DFT results

| compound | space group | case | theory | result |
|---|---|---|---|---|
| Sc₂As | P-62m, no. 189 | - | r2SCAN meta-GGA | lattice constant a 7.329 Å; lattice constant c 3.870 Å |
| monoclinic WO₃ | P2₁/c, no. 14 | Pb substitutional on W (site 2 of 2), 1 in every 8 substituted | DFT (PBEsol) | lattice constant a 7.661 Å; lattice constant b 7.671 Å; lattice constant c 10.81 Å; mean distance from the doped site to its 6 nearest neighbours 2.109 Å; change in volume per atom 3.043 % |